Calculated properties

Task: estimate the HSE06 on r²SCAN geometries result for an O atom (bonded to 1 In, 1 Ga and 2 Zn; 3.75 Å from the defect) at interstitial H (charge -1; as a hydroxyl; nearest metals Zn at 2.4 Å, Ga at 2.4 Å, Zn at 2.5 Å, In at 2.7 Å and In at 2.8 Å) in amorphous InGaZnO4 (remark: such values missed their lab check; a learned potential made the glass; metals trap two of the electrons, and in HSE06 such forms are almost never as stable as charge +1).
Answer: oxygen-17 quadrupolar coupling C_Q -3.14 MHz